DFT results

Crystal & Space group & Method & Result \\
\hline
Li$_{4}$TeO$_{5}$ & #2 & DFT-r2SCAN & electron mass (at 24° from [11−1]) 0.61 m_e; electron mass (at 5° from [111]) 0.73 m_e; electron mass (at 16° from [1−10]) 0.86 m_e \\
ZrTiAl2 & P4/mmm & DFT-r2SCAN & resistivity times mean free path along worst axis 17.5 ×10⁻¹⁶ Ω m² \\
CdMnAl$_{4}$Se$_{8}$ & #81 & r2SCAN+rVV10 shifted to the HSE06 gap & refractive index at long wavelengths 2.34; electronic permittivity 5.49; refractive index at 589 nm 2.46; birefringence at long wavelengths 0.015; birefringence at 589 nm 0.017; Abbe number 16 \\
CoZn & #129 & DFT-r2SCAN & magnetisation 0.84 T; spin polarisation at Fermi level -56 % \\